1. HfO2/SiO2 dielectric stack on the (001) surface of Si0.75Ge0.25 constrained in plane to the Si lattice constant, Si atom (bonded to 3 Si at 2.30 to 2.34 Å and 1 Ge at 2.37 Å; 4.1 Å from the defect's centre; 6.0 Å into the Si0.75Ge0.25 from the Si0.75Ge0.25/SiO2 interface at the channel's upper face) at C on Si's site with added H (charge -1; 3.0 Å into the Si0.75Ge0.25 from the Si0.75Ge0.25/SiO2 interface at the channel's upper face) in a stack: r2SCAN ΔSCF on HSE06 geometries (remark: atoms' shifts narrowly missed their lab check; one small model of the interface; the alloy is an ordered stand-in; the frozen core made Si's shifts 12% too large in test molecules) Si 2p binding energy minus its average over interior sites of the Si0.75Ge0.25 without the defect -0.58 eV